hcp holmium(10-10) slab, Ho termination above Ho by r2SCAN (remark: 4f moments left out) → local moment on the holmium atoms nearest the surface 0.23 Bohr magnetons
UCr5P3(10-1) slab (space group P2_1/m), U termination above 2 Cr by r2SCAN → local moment on the uranium atoms nearest the surface 2.41 Bohr magnetons, local moment on the chromium atoms nearest the surface 3.28 Bohr magnetons
L12 Mn3Ir(110) slab, a half layer of MnIr termination above 2 Mn by r2SCAN → local moment on the manganese atoms nearest the surface 4.01 Bohr magnetons
La4Cu3MoO12(011) slab (space group P2_1/m), O termination above 2 O and La2MoO by r2SCAN → local moment on the copper atoms nearest the surface 0.49 Bohr magnetons
Co3Ge2(01-12) slab (space group R-3m), Co termination above Ge by r2SCAN → local moment on the cobalt atoms nearest the surface 1.38 Bohr magnetons
Fe5Co(11-20) slab (space group P-3m1), Fe5Co termination above Fe5Co by r2SCAN → local moment on the iron atoms nearest the surface 2.97 Bohr magnetons, local moment on the cobalt atoms nearest the surface 1.95 Bohr magnetons
AgNi(SO4)2(10-2) slab (space group P-1), O termination above O by r2SCAN → local moment on the nickel atoms nearest the surface 1.63 Bohr magnetons, local moment on the silver atoms nearest the surface 0.31 Bohr magnetons
inverse spinel nickel gallate(001) slab (space group Imma), a half layer of Ga2O4 termination above Ga by r2SCAN+U → local moment on the nickel atoms nearest the surface 1.68 Bohr magnetons
6H-perovskite Ba3ZnRu2O9(0001) slab, a half layer of Zn termination above 3 O by r2SCAN → local moment on the ruthenium atoms nearest the surface 1.31 Bohr magnetons
ScMn2(010) slab (space group Cmcm), Mn termination above 2 Sc by r2SCAN → local moment on the manganese atoms nearest the surface 4.04 Bohr magnetons
LiUN2 (space group I41/amd), (001) surface, ending in N over LiU by r2SCAN → local moment on the uranium atoms nearest the surface 0.91 Bohr magnetons
Cr2ZrTaO8(010) slab (space group Cmmm), 2 O termination above Cr2ZrTaO4 by r2SCAN → local moment on the chromium atoms nearest the surface 2.12 Bohr magnetons
Ba3Ru2IrO9(01-12) slab (space group R-3m), a half layer of O termination above BaO by r2SCAN → local moment on the ruthenium atoms nearest the surface 1.00 Bohr magnetons
nickel ditelluride(100) slab (space group Pa-3), Te termination above Ni by r2SCAN → local moment on the nickel atoms nearest the surface 0.66 Bohr magnetons
CrF3 (space group R-3c), (01-12) surface, ending in half a plane of F over F and Cr by r2SCAN+U → local moment on the chromium atoms nearest the surface 2.29 Bohr magnetons
Zn2MnPd2O8 (space group C2/m), (100) surface, ending in Zn over 4 O by r2SCAN → local moment on the manganese atoms nearest the surface 2.50 Bohr magnetons